DFT results

r2SCAN0 run on AgGaSe2O8 [C2/m] finished: computed Eg^dir = 4.472 eV
optB88-vdW run on In2C3N6 [No. 12] finished: electron effective mass m* = 0.57 m_0